Simulation summary

According to r²SCAN, an isolated P solute atom in hexagonal SnMn3 (remark: it replaces Mn) has a ΔH_sol at saturation of 1.47 eV and a volume change of the host lattice of 2.2 Å³ per solute atom. According to r2SCAN with HSE06 band edges, Si on Sb's site in ScTiSbO6 (P-31c) has a PL band width W(300 K) for electron capture by the 0 state of 0.71 eV. According to r²SCAN, the (10-11) facet of AgPd2Ba6 (P-31m, No. 162) (terminated by Ba over Ba and Pd) has a surface energy γ of 0.4 J/m2. At the HSE06 level, a nitrogen–selenium defect pair (N_i–Se_Si) in Si shows a total spin moment for q = +1 of 0 μ_B. At the HSE06 level, the (0 1 0) facet of BaSbO2Cl (Cmcm, No. 63) (terminated by half a plane of Cl over Ba, from the bulk band edges) shows an EA of 2.4 eV. At the r²SCAN level, the (1 1 1) facet of face-centered cubic Sm (terminated by Sm over Sm) shows an electron work function of 3.2 eV. In experiments on Sm (rhombohedral, R-3m), the work function is 2.7 eV. At the DD-RSH-CAM level, a manganese dopant on a gallium site (Mn_Ga) in wurtz-stannite GaCd2AgS4 shows a (+/0) charge transition level above the VBM of 0.06 eV, a (+/0) charge transition level below the CBM of 2.77 eV, a (0/-) charge transition level above the VBM of 0.66 eV and a (0/-) charge transition level below the CBM of 2.16 eV. According to HSE06, the (1 0 0) facet of Zn2SeS (P-4m2, No. 115) (terminated by ZnS over ZnSe, from the bulk band edges) has an EA of 3.6 eV. At the r2SCAN with HSE06 band edges level, a carbon dopant on an oxygen site (C_O) in Zn2Te3O8 (C2/c, No. 15) (8f (0.24, 0.52, 0.46), growth conditions giving the lowest defect formation energy) (remark: further charges may be stable) shows a defect formation energy at mid-gap of 5.67 eV. According to HSE06, the (0 0 1) facet of BaNO3Cl (Pnma, No. 62) (terminated by Cl over Ba, from the bulk band edges) has a VBM depth below vacuum of 7.8 eV. According to r2SCAN+rVV10 with HSE06 band edges, Mg on Al's site in BaGaAlTe4 (P4/nbm) (in the growth that favours it most) has an energy of formation for net charge 0 with the electron chemical potential at the VBM of 1.20 eV and an energy of formation for net charge -1 with the electron chemical potential at the VBM of 1.29 eV. According to r²SCAN, the (0 1 0) facet of ZnRh3Mg2 (Cmmm, No. 65) (terminated by MgRh over RhZn) has an electron work function of 4.3 eV.